Calculated properties

clean m-HfO2(-111), O atom (bonded to C; 2.7 Å above the adsorbate-free surface's top heavy atom; one of 2 alike) of intact adsorbed W(CO)6, coverage 0.76 per nm² / r2SCAN on r2SCAN+rVV10 geometries / Bader charge of O (ground state): -1.15 e / Bader charge of O (with the core hole, counting its charge): -0.69 e / adsorbate's gain of Bader electrons with the core hole (which overstates the charge transfer): 0.14 / range of the initial-state O 1s shifts over the like atoms (highest less lowest): 0.26 eV